Calculated properties

## a-SiO2 with a surface OH coverage of 4.1 per nm², reaction O-H* + RuCp2 → O-Ru(C5H5)* + CpH (RuCp2 = bis(cyclopentadienyl)ruthenium) at a full inhibitor layer of (dimethylamino)trimethylsilane (bound by SiMe3(NMe2) + H* → SiC3H9* + C2H7N; 2.8 per nm²), 1.45 nm² surface unit cell, gas-phase pressure of 10 Pa
transition-state theory on ωB97M-V//r²SCAN+rVV10 results
remark: not checked against measurements; one patch of a glass that a learned potential made; the slab has a lower form; with estimated vibrations
log10 of the net turnover frequency in s⁻¹ at 150 °C, neglecting competing reactions: -41.7
log10 of the net turnover frequency in s⁻¹ at 250 °C, neglecting competing reactions: -33.8
log10 of the net turnover frequency in s⁻¹ at 350 °C, neglecting competing reactions: -28.5

## pristine Mo(110), reaction MoO2(acac)2 → MoO(acac)2* + O* (MoO2(acac)2 = bis(acetylacetonato)dioxomolybdenum) at a full inhibitor layer of butanethiol (bound by BuSH → C4H9S* + ½ H2; 5.9 per nm²), less one molecule per cell,, 1.54 nm² surface unit cell, gas-phase pressure of 10 Pa
transition-state theory on rev-vdW-DF2//r²SCAN+rVV10 results
remark: not checked against measurements; from a constrained structure, not a true saddle; the inhibitors move aside, over an unknown barrier; the top may be a constrained point on the way into the layer; with estimated vibrations
log10 of the net turnover frequency in s⁻¹ at 150 °C, neglecting competing reactions: -27.7
log10 of the net turnover frequency in s⁻¹ at 250 °C, neglecting competing reactions: -22.9
log10 of the net turnover frequency in s⁻¹ at 350 °C, neglecting competing reactions: -19.7

## amorphous In-Ga-Zn-O (In:Ga:Zn = 3:1:2), Zn atom (neighbours O at 1.89, 2.03 and 2.08 Å; H at 1.63 Å; nearest metal Ga at 2.99 Å; 1.63 Å from the defect) at an O vacancy holding two H (charge 0; as two H on metals; the missing O was bonded to 1 In, 1 Ga and 2 Zn; nearest metals Zn at 1.9 Å, Ga at 1.9 Å, Zn at 2.2 Å, In at 2.8 Å and Ga at 3.4 Å)
LAK ΔSCF on r²SCAN geometries results
remark: not checked against measurements; a learned potential made the glass
Zn 2p XPS binding energy shift vs. the mean over Zn atoms in the defect-free film: -0.08 eV

## a-InGaZnO4 (cooling rate 270 K/ps), In atom (neighbours O at 2.04, 2.09, 2.10, 2.18 and 2.26 Å; nearest metal In at 3.13 Å; 4.93 Å from the defect) at an O vacancy (charge +1; the missing O was bonded to 2 Ga and 1 Zn; nearest metals Ga at 1.8 Å, Ga at 2.0 Å, Zn at 2.5 Å, Zn at 3.1 Å and In at 3.3 Å)
LAK on r²SCAN geometries results
remark: not checked against measurements; a learned potential made the glass; the isotropic part lacks core polarization; this form is never the stable one in HSE06
isotropic part of the ¹¹⁵In hyperfine tensor: 65.0 MHz
¹¹⁵In hyperfine coupling tensor principal component (smallest in magnitude): 62.2 MHz
principal value of A(¹¹⁵In) with the second-largest magnitude: 62.6 MHz
principal hyperfine parameter Aii of ¹¹⁵In (largest in magnitude): 70.2 MHz

## gas-phase ion-pair formation e⁻ + GaMe3(SMe2) → GaMe3⁻ + Me2S⁺ + e⁻
ωB97M-V//ωB97X-D3(BJ) results
remark: not checked against measurements
thermodynamic threshold energy at 0 K: 9.30 eV

## AbA/BcB/CaC/AbA/BcB-stacked 5L MoSe2, stacking listed bottom to top, anions in uppercase
rev-vdW-DF2 results
remark: not checked against measurements
a (constrained to the monolayer lattice constant aML): 3.294 angstrom
interlayer binding energy Eb per interface: 22.61 meV/Å^2
out-of-plane potential difference (top minus bottom, in vacuum): -218.7 mV
perpendicular 2D polarization P⊥ (positive from bottom to top): -1.936 pC/m

## W_2 on clean ZrN(100), best structure from the search, no reaction with the substrate
r²SCAN+rVV10 results
remark: this method missed its lab check
Eb/n relative to isolated adatoms (positive = attractive): 0.98 eV
binding energy of one atom to the rest of the adsorbed cluster, relative to an isolated adatom (positive if bound): 1.96 eV
E/atom above the bulk metal: 3.29 eV
per-atom atomization energy of the supported cluster, to free atoms and the bare surface: 5.06 eV

## otherwise bare Si(001)-(2×1) strained −3.0% in plane, reaction SiH2* → SiH* + H* (decomposition of an adsorbed fragment; the group's H moves to a surface Si atom that is two bonds from its site) bridging the two atoms of one dimer (Si and Si), 2.22 nm² simulation cell
r²SCAN+rVV10 results
remark: the path was followed in a higher electronic state
length of the newly formed H-Si bond in the product: 1.49 angstrom

## reaction IrF2* + H* → IrF* + HF* on Ir(211) precovered with 3.7 N per nm², periodic surface cell of 1.09 square nanometres
rev-vdW-DF2 results
remark: this method puts whole depositions too far uphill; an adsorbed state may be short-lived
ΔE of reaction with adsorbates at infinite separation: -0.34 eV

## gaseous Ga(NH2), name: amidogallium
B2GP-PLYP-D3(BJ)//ωB97X-D3(BJ) results
remark: not checked against measurements
adiabatic ionization energy: 8.51 eV

## gas-phase dissociative ionization e⁻ + GaMe2(SiCl3) → GaMe(SiCl3)⁺ + CH3 + 2 e⁻
ωB97M-V//ωB97X-D3(BJ) results
remark: not checked against measurements
thermodynamic threshold energy at 0 K: 9.60 eV

## cubic InP (No. 216), indium vacancy defect (VIn), charge -2, spin 1/2, about C3v symmetry, nucleus: P with 4 In at 2.56 to 2.58 Å, 4.08 Å from the atom with the most spin, mean of 3 alike
DD-PBE0 on HSE06 geometries results
remark: the isotropic part lacks core polarization
isotropic ³¹P hyperfine coupling constant: 30.3 MHz
³¹P anisotropic hyperfine coupling constant b (A∥ = a + 2b): 15.9 MHz

## SiMeCl3 adsorbed on Ru(0001), with a full layer of H in fcc hollows, 0.99 intact molecules per nm²
vdW-DF2 results
remark: not checked against measurements
ΔE_ads (negative means binding): -0.38 eV

## cyclo[CH2CH2CH2CH2CH] adsorbed on Ni(111)
rev-vdW-DF2 results
remark: this method missed its lab check
formation energy referenced to gas-phase CH4 and H2: 3.63 eV

## gaseous Ga(OSiH3), name: (siloxo)gallium
ωB97M-V without VV10//ωB97X-D3(BJ) results
remark: not checked against measurements
mean static electronic polarizability ⟨α⟩: 9.45 Å³

## the gas-phase dissociative electron attachment e⁻ + Hf(NMe2)2(NEtMe) → Hf(NMe2)(NEtMe) + NMe2⁻
ωB97M-V//ωB97X-D3(BJ) results
remark: not checked against measurements
thermodynamic threshold energy at 0 K: 3.27 eV

## reactant complex of the gas-phase oxidative addition Ru(Me-amd)2(CO) + HCl → RuH(Me-amd)2Cl(CO), singlet; Me-amd: N,N'-dimethylacetamidinate
PBE0-D3(BJ)//ωB97X-D3(BJ) results
remark: not checked against measurements
H(298 K) − ΣH(free reactants, 298 K): -22.2 kJ/mol

## pair of neutral Se and Xe atoms in vacuum, in the lowest electronic state located
scalar-relativistic r²SCAN results
highest occupied one-electron energy level at an internuclear separation of 0.7 Å: -3.72 eV
highest occupied one-electron energy level at an internuclear separation of 0.8 Å: -3.74 eV
highest occupied one-electron energy level at an internuclear separation of 0.9 Å: -3.89 eV
highest occupied one-electron energy level at an internuclear separation of 1 Å: -4.08 eV
highest occupied one-electron energy level at an internuclear separation of 1.1 Å: -4.24 eV
highest occupied one-electron energy level at an internuclear separation of 1.2 Å: -4.38 eV

## CN adlayer on the Si-terminated (10-11) surface of hexagonal MoSi2, periodic surface cell of 1.07 square nanometres
rev-vdW-DF2 results
remark: not checked against measurements; the surface itself rearranges
integral formation energy per adsorbate at 0.9 nm⁻² coverage, vs. CH4(g), NH3(g) and H2(g): 1.90 eV
integral formation energy per adsorbate at 3.7 nm⁻² coverage, vs. CH4(g), NH3(g) and H2(g): 2.16 eV
integral formation energy per adsorbate at 5.6 nm⁻² coverage, vs. CH4(g), NH3(g) and H2(g): 2.29 eV
integral formation energy per adsorbate at 7.5 nm⁻² coverage, vs. CH4(g), NH3(g) and H2(g): 2.33 eV
integral formation energy per adsorbate at 8.4 nm⁻² coverage, vs. CH4(g), NH3(g) and H2(g): 2.36 eV

## Si(001)-(2×1):H with one C atom immediately below the reaction site, which is itself not part of the H coverage, reaction Ge2H6(g) → GeH3* + GeH3* (dissociative adsorption) at the two atoms of one dimer (bare Si and bare Si), 2.36 nm² simulation cell
r²SCAN+rVV10 results
remark: not checked against measurements
pre-reaction adsorption energy, negative when bound: -0.54 eV
E_rxn (product vs. separated reactants): -2.68 eV

## oxygen vacancy with 2 incorporated fluorine atoms near the interface of amorphous HfO2 on amorphous In2O3, within non-crystalline In2O3, 6.5 Å from interface no. 1
HSE results
remark: one site in one model
M_tot (spin) for charge state +1: 1 Bohr magnetons
Hirshfeld spin population of the most spin-polarized atom, O, charge state +1: 0.61 Bohr magnetons

## the reaction BH2N(C(CH3)(NCH3))(CH3)* → BHN(C(CH3)(NCH3))(CH3)* + H* on Rh(111)
rev-vdW-DF2 results
remark: not checked against measurements
ΔE of reaction with adsorbates at infinite separation: -0.22 eV

## SiCl4 on hydroxylated m-HfO2 (-111) with 2.3 on-top OH, 2.3 bridging OH and 2.3 co-adsorbed H2O molecules per nm², 0.76 intact molecules per nm²
r²SCAN+rVV10 results
remark: at best metastable, as a reacted form is lower in r2SCAN+rVV10; a bond of the surface opens
net QTAIM charge of the adsorbate: 0.04 e
vacuum level shift upon adsorption: 0.95 eV

## Cu(111) under 3% of biaxial tension
r²SCAN+rVV10 results
work function Φ: 4.80 eV

## gaseous GaH2(OH2), name: aquadihydridogallium
ωB97X-D3(BJ) results
Hirshfeld charge of the gallium atom: 0.11 e
net Hirshfeld charge on each monatomic H ligand of the central Ga: -0.15 e
Hirshfeld charge on the aqua ligand: 0.20 e
Hirshfeld spin population ρ_spin(Ga): 0.80
Hirshfeld spin population ρ_spin of each single-atom H substituent on the central Ga: 0.09
Hirshfeld spin population on the aqua ligand: 0.03

## Co(CH3NC(CH3)NCH2)(Me-amd) adsorbed on Co/Si-terminated CoSi(100), Me-amd: N,N'-dimethylacetamidinate
RPBE//rev-vdW-DF2 results
remark: the same calculation in rev-vdW-DF2 missed its lab check; some starts fell apart, so it may be short-lived
formation energy w.r.t. Co(s) + CH4(g) + NH3(g) + H2(g): 10.48 eV

## rearranged form of bare β-Ga2O3(010), after adsorbing 7.3 H per nm², removal of one surface atom as H2O(g), 1.37 nm² cell
HSE06//r²SCAN+rVV10 results
remark: not checked against measurements; a rebuilt layer, which a real surface needn't reach; an upper bound
removal energy at the easiest site found, with any ligands taken from the surface: 1.81 eV

## clean (110) surface of rutile-phase TiO2 following HBr adsorption to a coverage of 7.8 molecules/nm², removal of one surface atom as H2O(g), in-plane supercell area: 1.15 nm2
rev-vdW-DF2//r²SCAN+rVV10 results
remark: not checked against measurements; an upper bound; sensitive to the slab's thickness
removal energy at the easiest site found, with any ligands taken from the surface: 0.80 eV

## Cl atom loss from gaseous BCl(AsH3) to form B(AsH3)
r²SCAN-D4//ωB97X-D3(BJ) results
remark: not checked against measurements; the neutral has a lower form
bond dissociation energy (BDE) at 0 K: 4.85 eV

## formation of SiBrCl* and an adsorbed bromine atom from SiBr2Cl* on silicon-terminated C49-type TiSi2(021) (Miller indices for a < c < b)
optB88-vdW//rev-vdW-DF2 results
remark: not checked against measurements
ΔE of reaction with adsorbates at infinite separation: -0.63 eV

## amorphous In-Ga-Zn-O (In:Ga:Zn = 1:3:2), O atom (bonded to 2 In and 1 Zn at 2.05 to 2.22 Å), defect-free quenched configuration #7
HSE06 on r²SCAN geometries results
remark: such values missed their lab check; a learned potential made the glass
¹⁷O C_Q: 5.49 MHz

## gaseous Al(NEt2)2, name: bis(diethylamido)aluminium
binary-encounter-Bethe (BEB) theory on Hartree-Fock orbitals with an ωB97M-V threshold results
remark: not checked against measurements
total electron impact ionisation cross-section at 8 eV: 0.310 Å²
total electron impact ionisation cross-section at 10 eV: 0.958 Å²
total electron impact ionisation cross-section at 12 eV: 1.89 Å²
total electron impact ionisation cross-section at 15 eV: 4.24 Å²
total electron impact ionisation cross-section at 20 eV: 10.4 Å²
total electron impact ionisation cross-section at 30 eV: 19.6 Å²